Simulation summary

the gas-phase dissociative ionization e⁻ + HfF4(NH3) → HfF3(NH3) + F⁺ + 2 e⁻ by r2SCAN-D4//ωB97X-D3(BJ) (remark: not checked against measurements) → thermochemical threshold energy at 0 K 24.52 eV